According to HSE06 hybrid DFT, Si+Ce co-substituted HfO₂ with the tetragonal P42/nmc structure (cation-site fractions: 3.12% Si, 3.12% Ce) (relaxed lattice parameters and positions (zero stress), one Hf₃₀SiCeO₆₄ SQS, no configurational averaging) (remark: not checked against measurements; the tetragonal cell is distorted, and is tetragonal only on average) has a mean electronic dielectric constant of 4.41.
At the DFT (PBEsol) level, polar orthorhombic (Pca21) HfO2 with Gd on 12.5% of the cation sites and F on 6.25% of the anion sites (stress-free, one quasi-random Hf28Gd4O60F4 cell) (remark: not checked against measurements) shows a mean electronic dielectric constant of 4.92.
According to DFT-LDA, La-doped tetragonal (P42/nmc) Hf₀.₂₅Zr₀.₇₅O₂ with La on 12.5% of cation sites and compensating vacancies on 3.12% of O sites (relaxed lattice parameters and positions (zero stress), one Zr₂₁Hf₇La₄O₆₂ SQS, no configurational averaging) (remark: not checked against measurements; the tetragonal cell is distorted, and is tetragonal only on average) has a mean electronic dielectric constant of 5.36.
According to r2SCAN+rVV10, monoclinic (P21/c) Hf0.25Zr0.75O2 with Sr on 6.25% of the cation sites and compensating vacancies on 3.12% of the O sites (stress-free, one quasi-random Zr23Hf7Sr2O62 cell) (remark: not checked against measurements) has a mean electronic dielectric constant of 4.71.
According to DFT-LDA, monoclinic (P21/c) Hf0.5Zr0.5O2 with Sc on 6.25% of the cation sites and Cl on 3.12% of the anion sites (stress-free, one quasi-random Hf15Zr15Sc2O62Cl2 cell) (remark: not checked against measurements) has a mean electronic dielectric constant of 5.23.
At the HSE06 hybrid DFT level, P42/nmc Hf₀.₅Zr₀.₅O₂ containing 3.12 cation% Sr, compensating O vacancies on 1.56% and further uncompensated O vacancies on 1.56% of the O sites (relaxed lattice parameters and positions (zero stress), one Zr₁₆Hf₁₅SrO₆₂ SQS, no configurational averaging) (remark: not checked against measurements; the tetragonal cell is distorted, and is tetragonal only on average) shows a mean electronic dielectric constant of 4.70.
According to r2SCAN+rVV10, Pca2₁ Hf₀.₅Zr₀.₅O₂ with Mg on 6.25% and Ta on 12.5% of the cation sites (relaxed lattice parameters and positions (zero stress), one Hf₁₃Zr₁₃Ta₄Mg₂O₆₄ SQS, no configurational averaging) (remark: not checked against measurements) has a mean electronic dielectric constant of 4.91.
At the r2SCAN meta-GGA level, Pca2₁ Hf₀.₅Zr₀.₅O₂ with Y on 6.25% and P on 6.25% of the cation sites (relaxed lattice parameters and positions (zero stress), one Hf₁₄Zr₁₄Y₂P₂O₆₄ SQS, no configurational averaging) (remark: not checked against measurements) shows a mean electronic dielectric constant of 4.66.
At the r2SCAN+rVV10 level, Ba+W co-substituted Hf₀.₅Zr₀.₅O₂ with the tetragonal P42/nmc structure (cation-site fractions: 6.25% Ba, 6.25% W) (relaxed lattice parameters and positions (zero stress), one Hf₁₄Zr₁₄Ba₂W₂O₆₄ SQS, no configurational averaging) (remark: not checked against measurements; the tetragonal cell is distorted, and is tetragonal only on average) shows a mean electronic dielectric constant of 4.95.
At the DFT (PBEsol) level, Sr+Nb co-substituted Hf₀.₅Zr₀.₅O₂ with the tetragonal P42/nmc structure (cation-site fractions: 6.25% Sr, 12.5% Nb) (relaxed lattice parameters and positions (zero stress), one Hf₁₃Zr₁₃Nb₄Sr₂O₆₄ SQS, no configurational averaging) (remark: not checked against measurements; the tetragonal cell is distorted, and is tetragonal only on average) shows a mean electronic dielectric constant of 5.36.
At the r2SCAN+rVV10 level, (Mg, Ta) co-doped monoclinic Hf₀.₅Zr₀.₅O₂ (P21/c) with 3.12% Mg and 6.25% Ta on the cation sites (relaxed lattice parameters and positions (zero stress), one Zr₁₅Hf₁₄Ta₂MgO₆₄ SQS, no configurational averaging) (remark: not checked against measurements) shows a mean electronic dielectric constant of 4.76.